Computed values

| Crystal | Case | Theory | Remark | O 1s binding energy shift in the initial-state approximation, relative to the O mean in the pristine film [eV] | Defect-induced initial-state shift in the O 1s binding energy of the same atom [eV] |
|---|---|---|---|---|---|
| InGaZnO4 (amorphous, low density, 5.53 g/cm³) | O atom (bonded to 2 Ga and 1 Zn; 2.58 Å from the defect) at interstitial H (charge -1; as H on metal; nearest metals Zn at 1.7 Å, Zn at 1.9 Å, Zn at 2.1 Å, Ga at 2.7 Å and Zn at 2.7 Å) | r2SCAN | not checked against measurements; a learned potential made the glass; usually not the lowest form at this charge; without the cell's charged background, about 0.2 eV higher per unit of positive charge; with the core hole its sign may differ | -0.41 | -0.41 |